Crystal; Theory; Result
Cr_W point defect in 1L Janus WSSe (2H), free-standing; rev-vdW-DF2; most stable charge with Fermi level in mid gap 0.00 e
substitutional defect Pb_Se in an unsupported 2H-MoSe2 sheet one monolayer thick; DFT-HSE06; "most stable charge with Fermi level in mid gap 0.00 e; highest stable charge 1 e; lowest stable charge -1 e"
paired Nb_W and Cl_S substitutionals at adjacent sites in free-standing monolayer 2H-WS2; rev-vdW-DF2; most stable charge with Fermi level in mid gap 0.00 e
adsorbed In atom (In_ad) on free-standing monolayer 1T-ZrSe2; r2SCAN+rVV10; most stable charge with Fermi level in mid gap 1 e
substitutional tantalum on the tungsten sublattice of a suspended 2H-WSe2 monolayer at 2% compressive biaxial strain; DFT-HSE06; "most stable charge with Fermi level in mid gap -1 e; highest stable charge 0.00 e; lowest stable charge -1 e"